DFT results

We ran r2SCAN on NaSbTeO$_6$ in P$\bar{3}$1c and found that its average Bader charge of Na is 0.91 e, its average Bader charge of Sb is 3.04 e, its average Bader charge of Te is 3.40 e and its average Bader charge of O is -1.23 e. We ran r2SCAN+rVV10 on Ba2ZnS3 in Pnma and found that its average Bader charge of Ba is 1.48 e, its average Bader charge of Zn is 0.86 e and its average Bader charge of S is -1.27 e. We ran r2SCAN on Cu$_{14}$NiMg in Amm2 and found that its average Bader charge of Mg is 1.58 e, its average Bader charge of Ni is -0.38 e and its average Bader charge of Cu is -0.09 e. When In$_5$Mg$_2$ in P4/mbm is calculated with r2SCAN, the average Bader charge of Mg is 1.49 e and the average Bader charge of In is -0.60 e. We ran r2SCAN+rVV10 on Sr4As2Te in Fd-3m and found that its average Bader charge of Sr is 1.43 e, its average Bader charge of As is -2.09 e and its average Bader charge of Te is -1.55 e. We ran r2SCAN on KNF$_6$ in R$\bar{3}$m and found that its average Bader charge of K is 0.93 e, its average Bader charge of N is 1.11 e and its average Bader charge of F is -0.34 e. We ran r2SCAN on Zn$_2$Pt$_2$Sr in I4/mmm and found that its average Bader charge of Sr is 1.43 e, its average Bader charge of Pt is -0.86 e and its average Bader charge of Zn is 0.15 e. When Ga$_2$Au$_2$ZrGd in P$\bar{6}$m2 is calculated with r2SCAN, the average Bader charge of Gd is 1.63 e, the average Bader charge of Zr is 1.56 e, the average Bader charge of Au is -1.39 e and the average Bader charge of Ga is -0.21 e.